Q: What does OFR2 give for tetragonal Ti-Zr-Cr-Ru compound TiZrCrRu (No. 99)?
A: The magnetic moment is 0.39 μB per atom.

Task: estimate the HISS result for inverse Heusler Mn2RuSn.
Answer: magnetic moment 2.08 μB per atom

Task: estimate the optPBE-vdW result for cubic Cr-Mn-Ni compound CrMn2Ni (No. 225) (remark: doubtful).
Answer: magnetic moment 1.06 μB per atom

Q: What does DFT-r2SCAN give for tetragonal Fe-Co compound Fe2Co3 (No. 139)?
A: The magnetic moment is 2.26 μB per atom.